DFT results

Formula & Symmetry & System & Method & Remark & Result \\
\hline
TaPtSi & Pnma & - & DFT (r2SCAN) & - & density of states N(E) averaged over approximately E$_{F}$ ± 0.4 eV 0.484 states/eV per atom; Hill-averaged shear modulus G$_{H}$ 81.59 GPa; polycrystalline Young's modulus (Hill) 219.9 GPa; isotropic Poisson ratio (VRH) 0.348; polycrystalline longitudinal elastic wave velocity v$_{l}$ 4.857 km s⁻¹; polycrystalline transverse sound velocity 2.348 km s⁻¹ \\
RhPt$_{5}$ & C2/m & - & hybrid DFT (HSE06) & - & E$_{f}$ -0.01 eV per atom \\
YNi$_{4}$Si & Cmmm & - & hybrid DFT (HSE06) & - & E$_{f}$ -0.58 eV per atom \\
Ga1 P1 S2 Se2 & C2, #5 & - & r2SCAN+D3(BJ) & - & E$_{f}$ -0.47 eV per atom \\
Nb$_{11}$Os & Immm & at 6 GPa & hybrid DFT (HSE06) & - & atomic volume 16.9 Å³ per atom \\
CrMo$_{2}$Co$_{6}$Zn$_{3}$ & Cmmm & - & vdW-DF & - & density of states N(E) averaged over approximately E$_{F}$ ± 0.4 eV 0.923 states/eV per atom \\
Ag$_{2}$ZnGeTe$_{4}$ & I$\bar{4}$ & shear strain of +2.4% between the [100] and [001] directions & DFT (PBEsol) & - & softest optical mode frequency at q = 0 (negative if unstable) 28.40 cm^-1 \\
CsAgSn$_{2}$O$_{3}$ & C2 & - & DFT (PBEsol) & - & polycrystalline transverse sound velocity 1.307 km s⁻¹; Debye temperature from elastic constants 153.7 K \\
Si-III & - & - & SCC-DFTB (tight binding) & - & softest optical mode frequency at q = 0 (negative if unstable) 170.7 cm^-1 \\
Cd$_{6}$Se$_{3}$Te$_{2}$S & P31m & - & DFT (PBEsol) & - & polycrystalline longitudinal elastic wave velocity v$_{l}$ 3.491 km s⁻¹; polycrystalline transverse sound velocity 1.619 km s⁻¹; Debye temperature from elastic constants 175.9 K \\
Mg$_{2}$Cd$_{2}$Sn$_{2}$Se$_{5}$S & Cm & - & PET-OMat-S (machine-learned potential) & - & incompressibility 55 GPa \\
NaRhSe$_{2}$ & R$\bar{3}$m & - & DFT (r2SCAN) & without LO-TO splitting & highest Γ-point phonon frequency 232 cm^-1 \\
Rh$_{2}$PtSn & P4/mmm & - & DFT (PBEsol) & - & Debye temperature from elastic constants 357.3 K \\
α-CF$_{4}$ & C2/c & at 2 GPa & r2SCAN+D3(BJ) & - & softest optical mode frequency at q = 0 (negative if unstable) 58.42 cm^-1 \\
RbGaTe$_{2}$ & I4/mcm & - & hybrid DFT (HSE06) & - & E$_{f}$ -0.82 eV per atom \\
Zn$_{3}$Pb$_{3}$Se$_{5}$Te & P3m1 & fixed Zn$_{3}$Hg$_{3}$Se$_{5}$Te cell & PET-OMAD-S (machine-learned potential) & - & softest optical mode frequency at q = 0 (negative if unstable) -45.85 cm^-1 \\